C6H6BFO2 in P21/c
functional: r2SCAN+rVV10
average Bader volume of C: 11.0 Å³
average Bader volume of H: 4.7 Å³
average Bader volume of B: 2.0 Å³
average Bader volume of O: 17.7 Å³
average Bader volume of F: 14.5 Å³

La₂MgAg₃Zn₄ in P4̄m2, #115
functional: r2SCAN
Mg quadrupolar coupling constant C_Q (absolute value): 5.34 MHz
highest nuclear quadrupole resonance frequency of magnesium: 1.60 MHz